Computed values

When the (110) surface of Mg4NbRh5 in P4/mmm (8.8 Å film) is calculated with HSE06 hybrid DFT, the calculated band gap is 0.00 eV.

When SnGeSiC7 in Cm is calculated with r2SCAN meta-GGA, the calculated band gap is 0.39 eV.

We ran r2SCAN meta-GGA on the LaRhNiGa2 (100) surface in P4/nmm (6.4 Å thin film) and found that its calculated band gap is 0.00 eV.

We ran r2SCAN meta-GGA on the K2Na2HgAs2 (11-20) surface in R-3m (8.0 Å thin film) and found that its calculated band gap is 0.71 eV.